First-principles data

Formula & Symmetry & System & Functional & Result \\
\hline
rhombohedral ZnMnS$_{2}$ & R3m & in the unit cell of CdMnS$_{2}$ & LDA & hole mass (harmonic mean over directions) 0.305 m_e; largest spin moment on one atom 4.745 μB \\
AlGa3O6 & R3 & +3% biaxial strain in the (0001) plane & PBE & hole mass (harmonic mean over directions) 1.664 m_e; energy relative to the unstrained cell 23.15 meV/atom; mean in-plane stress, positive in tension 12.48 GPa \\
monoclinic Ga$_{5}$AlP$_{6}$ & Pm & biaxially strained by +3% in the (001) plane, cell otherwise fixed & PBEsol & hole mass (harmonic mean over directions) 0.212 m_e; energy relative to the unstrained cell 21.98 meV/atom; mean in-plane stress, positive in tension 5.588 GPa \\
trigonal SnSiC$_{2}$ & P3m1 & - & WC & hole mass (harmonic mean over directions) 0.467 m_e \\